Relaxed structures from a DFT study of interstitial O near the interface of SiO2 on the polar faces of 4H-SiC (model 3)

They can include metastable forms and reference structures, such as a clean host or a free molecule. Learned potentials proposed many of the starting structures, and made any amorphous part.

A periodic cell (C91H8O63Si119, charge -2), relaxed in r2SCAN:
281
Lattice="11.0972 0 0 -0.4268 11.089 0 -0.2774 0.1456 26.3739" pbc="T T T"
C 8.039 0.793 0.646
C 7.145 3.762 0.646
C 4.132 4.499 0.578
C 3.279 7.487 0.563
C 5.518 9.648 0.643
C 0.044 0.054 0.725
C 5.037 1.534 0.662
C 1.966 2.187 0.73
C 10.136 3.012 0.707
C 1.16 5.219 0.71
C 6.32 6.71 0.72
C 9.301 5.962 0.752
C 0.337 8.175 0.755
C 8.517 8.988 0.795
C 2.423 10.412 0.808
Si 3.723 2.754 1.22
Si 2.868 5.738 1.247
Si 9.78 1.266 1.265
Si 6.742 2.03 1.295
Si 0.733 3.5 1.322
Si 8.857 4.242 1.307
Si 5.862 4.982 1.279
Si -0.103 6.455 1.333
Si 8.038 7.201 1.315
Si 5.022 7.942 1.278
Si 4.196 10.894 1.251
Si 2.031 8.662 1.352
Si 10.237 9.445 1.393
Si 7.181 10.188 1.351
Si 1.635 0.545 1.603
C 3.73 2.763 3.139
C 2.888 5.729 3.141
C 9.737 1.277 3.182
C 6.734 2.023 3.177
C 0.751 3.499 3.207
C 8.86 4.235 3.194
C 5.871 4.975 3.152
C -0.1 6.455 3.203
C 8.027 7.212 3.191
C 5.02 7.944 3.158
C 2.042 8.667 3.223
C 7.174 10.171 3.209
C 4.178 10.899 3.151
C 10.183 9.425 3.259
C 1.622 0.544 3.386
Si 6.304 0.297 3.832
Si 8.445 2.509 3.828
Si 5.442 3.259 3.806
Si 2.465 4.002 3.821
Si 10.572 4.739 3.847
Si 7.58 5.476 3.822
Si 4.594 6.209 3.798
Si 1.604 6.942 3.841
Si 6.742 8.435 3.817
Si 3.748 9.181 3.825
Si 3.352 1.049 3.873
Si 0.321 1.793 3.899
Si 9.735 7.692 3.862
Si 0.776 9.884 3.943
Si 8.888 10.652 3.862
C 6.306 0.295 5.725
C 8.44 2.511 5.724
C 5.448 3.255 5.705
C 2.471 4.011 5.704
C 10.574 4.737 5.741
C 7.583 5.474 5.718
C 4.616 6.199 5.66
C 1.573 6.936 5.697
C 6.746 8.432 5.678
C 3.758 9.206 5.684
C 8.88 10.648 5.749
C 3.336 1.049 5.757
C 0.329 1.787 5.775
C 9.725 7.691 5.751
C 0.781 9.887 5.797
Si 6.724 2.02 6.345
Si 5.864 4.989 6.335
Si 4.998 7.933 6.297
Si 1.619 0.534 6.396
Si 9.722 1.283 6.377
Si 3.735 2.785 6.36
Si 0.775 3.522 6.376
Si 8.868 4.244 6.352
Si 2.906 5.801 6.366
Si -0.089 6.464 6.377
Si 8.009 7.209 6.352
Si 2.118 8.594 6.411
Si 10.166 9.41 6.4
Si 7.161 10.139 6.353
Si 4.172 10.888 6.368
C 5.165 7.974 8.113
C 6.718 2.02 8.232
C 8.867 4.246 8.239
C 5.854 4.992 8.236
C 2.862 5.651 8.232
C 8.034 7.195 8.243
C 7.164 10.154 8.246
C 1.607 0.558 8.297
C 9.719 1.279 8.257
C 3.737 2.764 8.25
C 0.753 3.513 8.271
C -0.079 6.473 8.285
Si 3.367 7.451 8.344
C 1.983 8.714 8.283
C 10.137 9.416 8.297
C 4.158 10.875 8.265
Si 7.144 3.76 8.835
Si 8.008 0.781 8.852
Si 4.995 1.522 8.866
Si 2.038 2.286 8.908
Si 10.145 3.002 8.866
Si 4.129 4.495 8.894
Si 1.201 5.234 8.915
Si 9.309 5.982 8.875
Si 6.311 6.737 8.855
Si 8.435 8.914 8.904
Si 5.458 9.633 8.866
Si 2.439 10.379 8.924
Si 10.568 11.136 8.921
Si 0.341 8.209 8.95
O 3.817 7.525 9.976
C 7.987 0.763 10.736
C 7.144 3.754 10.709
C 10.972 0.06 10.845
C 4.979 1.524 10.764
C 2.032 2.28 10.836
C 10.132 2.986 10.758
C 4.123 4.496 10.809
C 1.157 5.225 10.838
C 9.305 5.982 10.776
C 6.302 6.719 10.766
C 8.434 8.905 10.837
C 5.425 9.634 10.784
C 2.442 10.386 10.839
C 0.306 8.212 10.891
Si 6.707 2.018 11.283
Si 8.866 4.246 11.312
Si 5.856 4.995 11.318
C 3.209 7.403 11.276
Si 1.595 0.549 11.446
Si 9.652 1.287 11.419
Si 0.722 3.503 11.419
Si 8.005 7.159 11.443
Si 7.131 10.129 11.393
Si 4.159 10.872 11.402
Si 3.748 2.774 11.471
Si -0.099 6.477 11.472
Si 4.996 7.909 11.451
Si 10.122 9.437 11.515
Si 2.821 5.634 11.603
Si 1.973 8.724 11.608
C 6.705 1.999 13.102
C 8.899 4.258 13.146
C 5.844 4.991 13.146
C 1.591 0.583 13.345
C 0.701 3.513 13.319
C 7.135 10.117 13.283
C 4.18 10.878 13.303
C 9.603 1.304 13.354
C -0.07 6.489 13.407
C 8.026 7.114 13.392
C 5.069 7.896 13.362
C 3.779 2.773 13.48
C 2.051 8.736 13.54
C 10.136 9.466 13.5
C 2.849 5.648 13.555
Si 6.312 0.336 13.781
Si 3.346 1.016 13.936
Si 0.225 1.791 13.851
Si 8.275 2.654 13.863
Si 5.637 3.301 13.901
Si 10.509 4.762 13.896
Si 7.529 5.27 13.893
Si 4.64 6.152 13.908
Si 6.757 8.364 13.902
Si 9.709 7.686 14.033
Si 3.862 9.16 14.016
Si 8.767 10.673 14.006
Si 2.375 3.896 14.1
Si 1.627 6.989 14.094
Si 0.774 9.999 14.117
C 7.16 3.727 15.122
O 6.424 0.56 15.407
O 0.067 1.837 15.472
O 10.239 4.846 15.543
O 4.889 5.949 15.526
H 9.705 7.657 15.52
O 6.761 8.299 15.542
O 3.384 0.838 15.57
O 2.017 3.606 15.738
O 1.707 7.168 15.746
O 4.236 9.154 15.663
O 8.451 10.715 15.653
O 0.946 10.26 15.774
H 7.169 3.718 16.207
Si 5.574 8.768 16.537
Si 7.099 11.128 16.462
Si 2.361 0.167 16.621
Si 0.966 2.617 16.552
Si 10.516 4.867 17.126
Si 4.738 6.071 17.11
Si 1.858 6.722 17.283
O 6.303 9.99 17.329
O 1.664 1.432 17.391
O 7.889 1.241 17.47
O -0.07 3.385 17.537
O 3.206 5.891 17.542
O 0.63 5.782 17.615
O 5.246 7.551 17.559
O 5.535 4.88 17.842
O 2.703 10.526 17.832
O 9.318 5.514 18.018
O 1.813 7.839 18.458
Si 7.601 1.677 18.972
O 7.051 3.193 19.068
Si 5.728 4.107 19.238
Si 9.618 6.265 19.446
Si 2.574 10.525 19.438
O 10.489 7.653 19.452
O 4.472 3.163 19.636
O 6.526 0.689 19.698
Si 0.895 8.215 19.745
O 9 1.6 19.787
O 3.834 9.616 19.924
O 1.152 9.825 19.868
O 8.163 6.656 20.015
O 3.065 0.93 20.083
O 10.413 5.159 20.346
O 5.96 5.213 20.394
O 5.882 7.873 20.518
Si 3.849 2.174 20.77
Si 6.765 6.552 20.806
Si 4.776 8.932 21.045
O 1.334 7.617 21.196
Si 6.281 0.601 21.311
Si 9.058 1.685 21.393
O 5.029 1.544 21.688
O 2.917 3.046 21.751
O 9.415 3.185 21.837
Si 10.356 4.492 21.817
O 5.58 10.158 21.757
O 10.136 0.654 21.992
O 7.609 1.231 21.986
O 3.806 8.121 22.038
O 2.789 5.695 22.081
Si 2.462 7.27 22.309
O 0.695 4.139 22.44
O 7.111 6.406 22.382
Si 2.298 4.252 22.627
O 9.65 5.579 22.757
O 8.749 9.634 23.234
Si 8.266 6.003 23.431
Si 9.51 11.055 23.439
O 2.012 7.597 23.861
O -0.118 11.023 24.097
O 2.719 4.185 24.198
O 8.679 7.284 24.301
O 9.032 0.84 24.437
Si 8.062 8.746 24.407
O 7.791 4.892 24.467
O 6.456 8.618 24.482
O 7.137 2.425 24.63
O 5.296 4.149 24.575
O 5.973 11.1 24.633
O 4.078 6.408 24.721
O 3.97 9.108 24.654
Si 3.176 7.734 25.05
Si 3.932 4.827 25.1
Si 7.596 0.994 25.177
Si 6.767 3.872 25.181
Si 5.393 9.674 25.174
Si 0.829 0.395 25.553
O 1.368 1.97 25.676
O 8.537 9.455 25.764
O 1.754 10.552 25.753
H 4.77 1.676 25.937
H 9.891 3.18 25.983
H 0.83 5.349 25.985
H 9.055 6.104 26.04
H 6.061 6.852 26
H 0.055 8.34 26.032

A periodic cell (C91H8O63Si119), relaxed in HSE06:
281
Lattice="11.0972 0 0 -0.4268 11.089 0 -0.2774 0.1456 26.3739" pbc="T T T"
C 4.12 4.493 0.59
C 3.274 7.483 0.577
C 0.036 0.054 0.739
C 8.031 0.787 0.664
C 5.032 1.523 0.682
C 1.954 2.183 0.726
C 10.122 3.01 0.717
C 7.132 3.76 0.668
C 1.149 5.219 0.726
C 6.311 6.706 0.748
C 5.508 9.644 0.667
C 9.292 5.963 0.78
C 0.329 8.172 0.776
C 8.508 8.98 0.803
C 2.412 10.413 0.817
Si 3.715 2.746 1.214
Si 2.862 5.736 1.246
Si 9.769 1.263 1.27
Si 6.736 2.025 1.302
Si 0.719 3.495 1.316
Si 8.845 4.24 1.315
Si 5.847 4.977 1.289
Si -0.111 6.454 1.35
Si 8.028 7.202 1.335
Si 5.012 7.939 1.285
Si 4.187 10.885 1.267
Si 2.026 8.66 1.353
Si 10.224 9.445 1.394
Si 7.174 10.183 1.358
Si 1.625 0.548 1.605
C 3.725 2.752 3.136
C 9.726 1.274 3.193
C 6.726 2.019 3.191
C 0.736 3.494 3.204
C 8.852 4.234 3.209
C 5.861 4.974 3.175
C 2.881 5.723 3.152
C -0.105 6.456 3.23
C 8.017 7.212 3.217
C 5.011 7.941 3.176
C 2.036 8.669 3.235
C 7.164 10.164 3.227
C 4.169 10.889 3.179
C 10.169 9.424 3.267
C 1.613 0.549 3.393
Si 6.299 0.296 3.838
Si 8.437 2.507 3.831
Si 5.433 3.253 3.805
Si 2.452 3.98 3.782
Si 10.564 4.734 3.847
Si 7.574 5.473 3.827
Si 4.587 6.21 3.794
Si 1.602 6.943 3.832
Si 6.729 8.432 3.823
Si 3.743 9.171 3.828
Si 3.344 1.045 3.87
Si 0.307 1.793 3.894
Si 9.725 7.694 3.867
Si 0.757 9.893 3.912
Si 8.876 10.651 3.864
C 6.3 0.293 5.733
C 8.435 2.511 5.73
C 5.439 3.254 5.708
C 2.452 3.957 5.663
C 10.574 4.739 5.745
C 7.576 5.474 5.726
C 4.591 6.211 5.681
C 1.607 6.95 5.713
C 6.739 8.431 5.709
C 3.743 9.176 5.717
C 3.33 1.038 5.759
C 0.316 1.786 5.776
C 9.723 7.692 5.761
C 0.742 9.916 5.775
C 8.866 10.647 5.758
Si 6.721 2.023 6.345
Si 5.862 4.984 6.337
Si 2.875 5.669 6.25
Si 5.037 7.94 6.297
Si 2.02 8.692 6.324
Si 1.609 0.554 6.394
Si 9.711 1.284 6.379
Si 3.738 2.767 6.355
Si 0.758 3.509 6.373
Si 8.865 4.244 6.352
Si -0.087 6.464 6.38
Si 8.011 7.198 6.36
Si 10.142 9.414 6.404
Si 7.157 10.148 6.363
Si 4.172 10.89 6.373
C 2.87 5.653 8.078
C 6.718 2.022 8.229
C 3.73 2.771 8.244
C 8.873 4.253 8.236
C 5.856 4.99 8.232
C 8.013 7.203 8.248
C 5.034 7.943 8.18
C 2.024 8.707 8.191
C 1.607 0.55 8.294
C 9.716 1.281 8.256
C 0.766 3.514 8.269
C -0.074 6.477 8.281
C 10.155 9.416 8.299
C 7.156 10.137 8.254
C 4.164 10.89 8.263
Si 3.298 7.41 8.508
Si 7.154 3.76 8.834
Si 10.991 0.057 8.928
Si 8.007 0.783 8.858
Si 4.999 1.539 8.871
Si 2.039 2.281 8.919
Si 10.151 3.007 8.873
Si 4.131 4.503 8.87
Si 1.214 5.244 8.906
Si 9.308 5.985 8.881
Si 6.298 6.717 8.862
Si 0.36 8.198 8.941
Si 8.449 8.915 8.918
Si 5.44 9.652 8.879
Si 2.46 10.391 8.909
O 3.033 7.019 10.022
C 7.998 0.774 10.729
C 7.154 3.767 10.699
C 10.979 0.069 10.839
C 4.986 1.538 10.758
C 2.04 2.288 10.834
C 10.148 3 10.754
C 4.118 4.51 10.796
C 1.197 5.24 10.842
C 9.322 5.995 10.768
C 6.298 6.732 10.751
C 8.457 8.909 10.834
C 5.438 9.644 10.776
C 2.449 10.395 10.824
C 0.363 8.222 10.88
Si 6.716 2.029 11.276
Si 8.88 4.257 11.308
Si 5.855 4.996 11.308
C 3.295 7.452 11.316
Si 1.6 0.561 11.446
Si 9.663 1.3 11.421
Si 0.738 3.518 11.429
Si 8.02 7.166 11.441
Si 7.156 10.143 11.388
Si 4.166 10.891 11.402
Si 3.751 2.784 11.481
Si -0.071 6.485 11.469
Si 5.07 7.944 11.514
Si 10.151 9.443 11.518
Si 2.858 5.657 11.668
Si 2.011 8.756 11.664
C 6.712 2.006 13.085
C 8.91 4.269 13.133
C 5.844 4.998 13.126
C 1.595 0.591 13.334
C 9.604 1.314 13.342
C 0.708 3.522 13.317
C 7.139 10.12 13.265
C 4.187 10.886 13.294
C -0.056 6.502 13.389
C 8.025 7.115 13.373
C 5.057 7.9 13.371
C 3.788 2.778 13.476
C 10.145 9.473 13.482
C 2.855 5.634 13.603
C 2.06 8.76 13.569
Si 6.324 0.345 13.774
Si 0.227 1.801 13.846
Si 8.279 2.666 13.846
Si 3.348 1.022 13.938
Si 5.645 3.305 13.888
Si 10.518 4.775 13.897
Si 7.532 5.27 13.876
Si 4.645 6.141 13.93
Si 6.765 8.371 13.897
Si 9.715 7.693 14.016
Si 3.866 9.182 14.039
Si 8.773 10.681 13.994
Si 2.377 3.888 14.122
Si 1.632 6.998 14.117
Si 0.774 10.018 14.131
C 7.164 3.734 15.094
O 6.448 0.57 15.389
O 0.06 1.837 15.457
O 10.245 4.876 15.532
O 4.953 5.953 15.525
H 9.699 7.666 15.498
O 6.773 8.302 15.523
O 3.376 0.826 15.562
O 8.461 10.718 15.629
O 2.011 3.584 15.736
O 4.264 9.164 15.661
O 1.681 7.194 15.755
O 0.929 10.281 15.771
H 7.17 3.73 16.178
Si 5.601 8.772 16.537
Si 7.12 11.139 16.454
Si 2.351 0.175 16.63
Si 0.945 2.614 16.552
Si 10.518 4.882 17.125
Si 4.765 6.076 17.112
Si 1.861 6.73 17.291
O 6.331 9.995 17.309
O 1.649 1.437 17.384
O 7.908 1.248 17.456
O -0.102 3.385 17.512
O 3.225 5.919 17.495
O 5.277 7.555 17.549
O 0.661 5.755 17.605
O 5.54 4.879 17.843
O 2.69 10.533 17.833
O 9.334 5.547 18.01
O 1.811 7.829 18.472
Si 7.614 1.675 18.963
O 7.057 3.186 19.049
Si 5.74 4.101 19.238
Si 2.572 10.533 19.445
Si 9.611 6.288 19.45
O 10.492 7.665 19.453
O 4.48 3.166 19.632
O 6.541 0.686 19.681
O 9.012 1.587 19.775
Si 0.894 8.223 19.757
O 3.831 9.623 19.922
O 1.154 9.83 19.869
O 8.154 6.687 19.999
O 3.063 0.94 20.078
O 5.983 5.206 20.388
O 10.385 5.181 20.36
O 5.861 7.86 20.528
Si 3.855 2.179 20.765
Si 6.767 6.555 20.802
Si 4.77 8.939 21.044
O 1.33 7.628 21.208
Si 6.289 0.601 21.29
Si 9.067 1.673 21.38
O 5.037 1.54 21.67
O 5.588 10.161 21.741
O 2.938 3.058 21.753
O 9.441 3.165 21.819
Si 10.357 4.485 21.815
O 10.129 0.635 21.999
O 7.614 1.231 21.971
O 2.798 5.71 22.091
O 3.794 8.149 22.05
Si 2.462 7.282 22.31
O 0.706 4.148 22.417
O 7.128 6.4 22.374
Si 2.304 4.262 22.614
O 9.647 5.532 22.797
O 8.758 9.62 23.261
Si 8.263 5.991 23.435
Si 9.504 11.047 23.443
O 2.021 7.592 23.873
O -0.125 11.026 24.112
O 2.709 4.195 24.196
O 8.677 7.269 24.311
Si 8.069 8.732 24.422
O 9.025 0.816 24.458
O 7.756 4.911 24.494
O 6.463 8.621 24.519
O 5.277 4.118 24.604
O 7.148 2.426 24.659
O 3.972 9.103 24.684
O 5.96 11.102 24.666
O 4.087 6.401 24.753
Si 3.181 7.726 25.05
Si 3.92 4.819 25.098
Si 7.593 0.988 25.186
Si 6.756 3.87 25.191
Si 5.394 9.671 25.188
Si 0.821 0.398 25.558
O 1.358 1.969 25.701
O 8.543 9.422 25.794
O 1.746 10.562 25.785
H 4.772 1.649 25.959
H 9.868 3.175 25.994
H 0.816 5.359 26.003
H 6.054 6.852 26.028
H 9.04 6.121 26.066
H 0.047 8.33 26.053

A periodic cell (C91H8O63Si119), relaxed in HSE06:
281
Lattice="11.0972 0 0 -0.4268 11.089 0 -0.2774 0.1456 26.3739" pbc="T T T"
C 4.119 4.493 0.595
C 3.274 7.483 0.577
C 0.037 0.054 0.742
C 8.033 0.791 0.662
C 5.03 1.526 0.687
C 1.955 2.183 0.735
C 10.126 3.011 0.722
C 7.132 3.761 0.669
C 1.15 5.218 0.731
C 6.312 6.707 0.745
C 5.508 9.647 0.666
C 9.296 5.961 0.777
C 0.33 8.171 0.777
C 8.51 8.981 0.8
C 2.411 10.413 0.82
Si 3.713 2.748 1.224
Si 2.862 5.737 1.249
Si 9.77 1.264 1.271
Si 6.736 2.026 1.303
Si 0.722 3.496 1.326
Si 8.845 4.24 1.315
Si 5.847 4.979 1.29
Si 8.031 7.2 1.326
Si 5.012 7.94 1.283
Si 4.187 10.887 1.267
Si -0.109 6.453 1.353
Si 2.026 8.659 1.353
Si 10.226 9.445 1.395
Si 7.176 10.187 1.351
Si 1.626 0.546 1.611
C 3.723 2.756 3.148
C 9.727 1.276 3.194
C 6.726 2.02 3.192
C 0.74 3.495 3.216
C 8.851 4.234 3.209
C 5.86 4.974 3.175
C 2.88 5.725 3.155
C -0.102 6.456 3.234
C 8.022 7.21 3.206
C 5.012 7.941 3.175
C 2.034 8.667 3.237
C 7.167 10.17 3.218
C 4.168 10.891 3.178
C 10.171 9.424 3.269
C 1.613 0.547 3.4
Si 6.299 0.296 3.835
Si 8.436 2.507 3.832
Si 5.434 3.254 3.808
Si 2.454 3.989 3.799
Si 7.574 5.474 3.825
Si 4.584 6.208 3.795
Si 1.605 6.941 3.839
Si 6.74 8.436 3.804
Si 3.74 9.173 3.824
Si 3.344 1.046 3.875
Si 0.308 1.793 3.899
Si 10.562 4.734 3.851
Si 9.726 7.693 3.865
Si 0.759 9.891 3.918
Si 8.877 10.653 3.862
C 6.298 0.291 5.731
C 8.433 2.51 5.731
C 5.439 3.254 5.711
C 2.454 3.975 5.693
C 10.569 4.737 5.747
C 7.574 5.475 5.724
C 4.587 6.21 5.681
C 1.605 6.947 5.726
C 6.759 8.437 5.676
C 3.738 9.176 5.71
C 3.329 1.04 5.764
C 0.317 1.786 5.78
C 9.723 7.691 5.759
C 0.745 9.911 5.784
C 8.868 10.649 5.755
Si 5.061 7.948 6.249
Si 6.719 2.02 6.346
Si 5.859 4.985 6.339
Si 2.878 5.689 6.294
Si 2.021 8.683 6.336
Si 1.609 0.552 6.398
Si 9.71 1.283 6.38
Si 3.739 2.769 6.362
Si 0.754 3.51 6.378
Si 8.859 4.242 6.352
Si -0.095 6.461 6.38
Si 8.01 7.2 6.355
Si 10.139 9.413 6.403
Si 7.158 10.147 6.357
Si 4.17 10.886 6.373
C 5.077 7.953 8.077
C 6.712 2.016 8.23
C 3.727 2.773 8.249
C 8.864 4.247 8.236
C 5.849 4.991 8.235
C 2.864 5.692 8.167
C 8.009 7.202 8.245
C 2.014 8.68 8.22
C 1.605 0.543 8.296
C 9.712 1.277 8.256
C 0.76 3.511 8.271
C -0.092 6.471 8.278
C 10.146 9.414 8.297
C 7.154 10.135 8.25
C 4.157 10.88 8.263
Si 3.344 7.441 8.506
Si 7.144 3.755 8.835
Si 10.985 0.053 8.928
Si 8 0.776 8.858
Si 4.993 1.53 8.873
Si 2.036 2.275 8.92
Si 10.141 3.002 8.872
Si 4.135 4.501 8.886
Si 1.185 5.24 8.907
Si 9.292 5.98 8.88
Si 6.289 6.728 8.856
Si 0.335 8.191 8.941
Si 8.44 8.912 8.919
Si 5.437 9.632 8.869
Si 2.456 10.38 8.915
O 3.771 7.48 10.037
C 7.987 0.761 10.73
C 7.144 3.757 10.699
C 10.971 0.063 10.839
C 4.977 1.524 10.759
C 2.034 2.278 10.831
C 10.136 2.99 10.751
C 4.114 4.503 10.797
C 1.176 5.236 10.823
C 9.308 5.986 10.768
C 6.294 6.73 10.762
C 8.443 8.903 10.835
C 5.423 9.619 10.782
C 2.442 10.375 10.824
C 0.329 8.216 10.874
Si 6.708 2.018 11.277
Si 8.869 4.248 11.308
Si 5.853 4.996 11.31
C 3.247 7.408 11.34
Si 1.594 0.548 11.444
Si 9.652 1.29 11.421
Si 0.726 3.507 11.416
Si 8.009 7.16 11.448
Si 7.138 10.128 11.394
Si 4.161 10.871 11.402
Si 3.748 2.773 11.479
Si -0.091 6.479 11.466
Si 5.035 7.918 11.539
Si 10.131 9.44 11.518
Si 2.829 5.629 11.643
Si 1.985 8.729 11.64
C 6.708 1.998 13.085
C 8.906 4.26 13.131
C 5.844 4.993 13.128
C 1.595 0.585 13.331
C 9.603 1.309 13.341
C 0.706 3.52 13.304
C 7.142 10.115 13.272
C 4.185 10.876 13.294
C -0.058 6.494 13.386
C 8.032 7.109 13.383
C 5.09 7.897 13.402
C 3.786 2.774 13.469
C 10.144 9.468 13.483
C 2.855 5.643 13.571
C 2.06 8.743 13.551
Si 6.322 0.336 13.777
Si 0.228 1.797 13.839
Si 8.276 2.658 13.847
Si 3.348 1.015 13.933
Si 5.644 3.301 13.887
Si 10.513 4.769 13.893
Si 7.532 5.265 13.88
Si 4.651 6.143 13.928
Si 6.78 8.366 13.92
Si 9.719 7.687 14.019
Si 3.874 9.167 14.038
Si 8.772 10.678 13.998
Si 2.376 3.889 14.104
Si 1.63 6.993 14.108
Si 0.778 10.008 14.122
C 7.162 3.727 15.095
O 6.443 0.565 15.391
O 0.064 1.844 15.45
O 10.24 4.869 15.528
O 4.922 5.926 15.527
H 9.716 7.661 15.501
O 6.796 8.303 15.547
O 3.379 0.828 15.557
O 8.459 10.721 15.633
O 2.013 3.596 15.72
O 1.701 7.18 15.745
O 4.267 9.161 15.664
O 0.941 10.273 15.762
H 7.167 3.719 16.179
Si 0.953 2.621 16.541
Si 5.603 8.768 16.542
Si 7.114 11.136 16.457
Si 2.355 0.174 16.623
Si 10.516 4.882 17.12
Si 4.756 6.066 17.115
Si 1.862 6.731 17.288
O 6.324 9.996 17.317
O 1.655 1.441 17.372
O 7.899 1.248 17.457
O -0.089 3.389 17.507
O 3.218 5.914 17.515
O 5.273 7.545 17.544
O 0.65 5.769 17.594
O 5.536 4.872 17.845
O 2.689 10.537 17.832
O 9.332 5.538 18.012
O 1.806 7.837 18.463
Si 7.609 1.671 18.965
O 7.054 3.184 19.057
Si 5.738 4.1 19.243
Si 9.61 6.287 19.448
Si 2.568 10.535 19.444
O 10.491 7.664 19.451
O 4.477 3.168 19.641
O 6.535 0.683 19.684
O 9.007 1.578 19.774
Si 0.892 8.225 19.752
O 3.825 9.623 19.924
O 1.15 9.832 19.866
O 8.153 6.69 19.993
O 3.061 0.941 20.08
O 5.983 5.209 20.388
O 10.383 5.185 20.364
O 5.859 7.864 20.519
Si 3.852 2.178 20.771
Si 6.766 6.56 20.796
Si 4.767 8.937 21.042
O 1.333 7.629 21.202
Si 6.286 0.597 21.293
Si 9.064 1.669 21.378
O 5.035 1.537 21.674
O 5.584 10.158 21.743
O 2.934 3.054 21.762
O 9.434 3.163 21.811
Si 10.351 4.483 21.816
O 10.133 0.639 22
O 7.614 1.224 21.972
O 3.797 8.14 22.047
O 2.789 5.706 22.092
Si 2.461 7.279 22.307
O 0.7 4.142 22.419
O 7.129 6.413 22.369
Si 2.296 4.258 22.618
O 9.638 5.521 22.804
O 8.766 9.624 23.26
Si 8.256 5.997 23.435
Si 9.509 11.051 23.444
O 2.023 7.592 23.871
O -0.121 11.034 24.114
O 2.699 4.196 24.201
O 8.681 7.274 24.308
Si 8.075 8.737 24.421
O 9.028 0.817 24.459
O 7.732 4.931 24.498
O 6.469 8.629 24.52
O 5.265 4.101 24.612
O 7.162 2.435 24.656
O 3.977 9.1 24.683
O 5.959 11.11 24.668
O 4.086 6.395 24.755
Si 3.183 7.724 25.048
Si 3.913 4.814 25.102
Si 7.596 0.994 25.184
Si 6.75 3.872 25.193
Si 5.395 9.676 25.187
Si 0.824 0.4 25.562
O 1.362 1.971 25.71
O 8.551 9.425 25.793
O 1.747 10.562 25.788
H 4.764 1.657 25.963
H 9.877 3.177 25.999
H 0.816 5.354 26.008
H 6.052 6.851 26.025
H 9.052 6.115 26.063
H 0.046 8.328 26.054
